Compound & System & Method & Remark & Result \\
\hline
InGaZnO4 quenched into the amorphous state at 3 K ps⁻¹ & O vacancy (charge +1; the missing O was bonded to 2 Ga and 2 Zn; nearest metals Ga at 1.8 Å, Zn at 2.0 Å, Zn at 2.3 Å, Ga at 2.4 Å and Ga at 3.6 Å) & HSE06 on r²SCAN geometries & not checked against measurements; a learned potential made the glass; this form is never the stable one in HSE06 & rms width of the whole ESR spectrum from In, Ga and H hyperfine coupling 54.3 mT; overall ESR hyperfine broadening from In, Ga and H nuclei (standard deviation σ, single dominant nucleus excluded) 5.1 mT; spin delocalization (participation ratio, fraction of the ~170-atom cell) 0.043 \\
amorphous 5:1:6 indium-gallium-zinc oxide & O vacancy (charge +1; the missing O was bonded to 2 In, 1 Ga and 1 Zn; nearest metals Ga at 1.8 Å, In at 2.0 Å, Zn at 2.4 Å, In at 2.7 Å and In at 3.6 Å) & HSE06 on r²SCAN geometries & not checked against measurements; a learned potential made the glass; this form is never the stable one in HSE06 & rms width of the whole ESR spectrum from In, Ga and H hyperfine coupling 90.5 mT; overall ESR hyperfine broadening from In, Ga and H nuclei (standard deviation σ, single dominant nucleus excluded) 48.0 mT; spin delocalization (participation ratio, fraction of the ~160-atom cell) 0.051 \\
a-Ga2O3 & O vacancy (charge +1; the missing O was bonded to 4 Ga; nearest metals Ga at 1.8 Å, Ga at 2.2 Å, Ga at 2.2 Å, Ga at 2.3 Å and Ga at 3.4 Å) & LAK on r²SCAN geometries & not checked against measurements; a learned potential made the glass; this form is never the stable one in HSE06 & rms width of the whole ESR spectrum from In, Ga and H hyperfine coupling 124.0 mT; overall ESR hyperfine broadening from In, Ga and H nuclei (standard deviation σ, single dominant nucleus excluded) 3.6 mT; spin delocalization (participation ratio, fraction of the ~180-atom cell) 0.026 \\
amorphous 1:3:2 indium-gallium-zinc oxide & interstitial H (charge 0; with a neutral H atom or a hole on O) & LAK on r²SCAN geometries & not checked against measurements; a learned potential made the glass; such forms are almost never the stable ones; most sites ionize in HSE06 & σ of the entire EPR pattern (In, Ga and H hfs), avg. of 9 sites 19.9 mT; second-moment width √M2 of the whole EPR spectrum from In, Ga and H hyperfine couplings (lowest of 9 sites) 7.0 mT; square root of the second central moment of the full In, Ga and H EPR hyperfine pattern, maximum over 9 sites 42.2 mT; 1σ dispersion across 9 sites of the root-mean-square width of the complete electron paramagnetic resonance spectrum from In, Ga and H hyperfine couplings 10.0 mT \\
amorphous In-Ga-O with In:Ga = 1:5 & O vacancy (charge +1; the missing O was bonded to 3 Ga; nearest metals Ga at 1.7 Å, Ga at 1.9 Å, Ga at 2.2 Å, Ga at 3.4 Å and Ga at 3.5 Å) & DFT-r2SCAN & not checked against measurements; a learned potential made the glass; this form is never the stable one in HSE06 & rms width of the whole ESR spectrum from In, Ga and H hyperfine coupling 65.0 mT; overall ESR hyperfine broadening from In, Ga and H nuclei (standard deviation σ, single dominant nucleus excluded) 40.1 mT; spin delocalization (participation ratio, fraction of the ~180-atom cell) 0.042 \\
amorphous 2:1:2 indium-gallium-zinc oxide & O vacancy (charge +1; the missing O was bonded to 3 In and 1 Ga; nearest metals Ga at 1.8 Å, In at 2.4 Å, In at 2.4 Å, In at 2.5 Å and Ga at 3.6 Å) & HSE06 on r²SCAN geometries & not checked against measurements; a learned potential made the glass; this form is never the stable one in HSE06 & rms width of the whole ESR spectrum from In, Ga and H hyperfine coupling 95.3 mT; overall ESR hyperfine broadening from In, Ga and H nuclei (standard deviation σ, single dominant nucleus excluded) 18.3 mT; spin delocalization (participation ratio, fraction of the ~160-atom cell) 0.034 \\
amorphous 3:2:1 indium-gallium-zinc oxide & O vacancy holding one H (charge 0; as H on metal; the missing O was bonded to 1 In, 1 Ga and 1 Zn; nearest metals Zn at 1.9 Å, Ga at 1.9 Å, In at 2.2 Å, Ga at 3.3 Å and Ga at 3.8 Å) & HSE06 on r²SCAN geometries & not checked against measurements; a learned potential made the glass; this form is never the stable one in HSE06 & rms width of the whole ESR spectrum from In, Ga and H hyperfine coupling 303.8 mT; overall ESR hyperfine broadening from In, Ga and H nuclei (standard deviation σ, single dominant nucleus excluded) 195.3 mT; spin delocalization (participation ratio, fraction of the ~170-atom cell) 0.047 \\
amorphous 1:1:2 indium-gallium-zinc oxide & O vacancy (charge +1; the missing O was bonded to 2 In and 1 Ga; nearest metals In at 2.1 Å, Ga at 2.5 Å, In at 2.6 Å, Zn at 3.1 Å and In at 4.0 Å) & LAK on r²SCAN geometries & not checked against measurements; a learned potential made the glass; this form is never the stable one in HSE06 & rms width of the whole ESR spectrum from In, Ga and H hyperfine coupling 501.8 mT; overall ESR hyperfine broadening from In, Ga and H nuclei (standard deviation σ, single dominant nucleus excluded) 13.1 mT; spin delocalization (participation ratio, fraction of the ~160-atom cell) 0.038 \\